First-principles data

formula	symmetry	theory	remark	enthalpy of mixing ΔH_mix from the C2/m end members GaTe and AlTe [meV atom⁻¹]
ordered Al0.5Ga0.5Te	#8	HISS+SOC	doubtful: it includes the strain energy of another functional's geometry	-10.42